DFT results

Crystal; Space group; System; Method; Remark; Result
trigonal Sc-Ni-Al compound ScNiAl; P31m; -; TM; -; density of electronic states g(E) within roughly 0.4 eV on either side of the Fermi level 0.707 states/eV per atom
monoclinic strontium calcium oxide Sr₃CaO₁₂; C2; -; DFT-HSE06; -; theoretical bandgap 4.66 eV
(100) tetragonal La-Ti-Pt-Zn compound LaTiPt₂Zn surface; I4̄m2; film 8.1 angstroms in thickness; MACE-MPA-0 (machine-learned potential); -; surface energy σ 1.22 J/m²
MgPd2Ga; Fm-3m; -; CHGNet 0.3.0 (machine-learned potential); -; volume per atom 15.3 Å3/atom
(101) tetragonal W-Mo compound W₅Mo₄ surface; I4/mmm; film 11.9 angstroms in thickness; r2SCAN+SOC; doubtful: it includes the strain energy of another functional's geometry; surface energy σ 3.79 J/m²
orthorhombic lead cadmium sulfide PbCd₇S₈; Amm2; -; SevenNet-l3i5 (machine-learned potential); -; enthalpy of formation -0.60 eV/atom
VCo2NiSi5; P3m1; (11-20) surface, 3.8 Å film; DFT-r2SCAN; -; theoretical bandgap 0.00 eV
U3Si; I4/mcm; (101) surface, 9.7 Å film; DFT-r2SCAN; -; "average nearest-neighbor distance 2.740 Å; geometric slab thickness excluding atomic radii 7.668 Å; closest atom–atom distance 2.635 Å"
(0001) hexagonal Y-Zr compound YZr₃ surface; P6₃/mmc; film 5.2 angstroms in thickness; DFT-PBEsol; -; surface energy σ 1.34 J/m²
tetragonal Ta-Mn-Ga compound TaMnGa₂; P4/mmm; neutral V_Ga, 32-atom supercell; DFT-PBEsol; -; "density of electronic states g(E) within roughly 0.4 eV on either side of the Fermi level 0.571 states/eV per atom; spin polarization P close to the Fermi level -3.25 %; largest local magnetic moment (spin contribution) 2.892 μB"
(101) tetragonal Zr-Au-Ga compound Zr₄AuGa surface; P4/mcc; film 8.4 angstroms in thickness; DFT-PBEsol; -; electron work function 3.74 eV
monoclinic Cu₂B₂SSe₃; C2; As_S, 1/4 substitution; DFT-r2SCAN; doubtful: the moment doesn't fit the electron count, so bands are partly filled on this k-mesh; "net spin magnetic moment per cell 0.889 μB; largest local magnetic moment (spin contribution) 0.131 μB"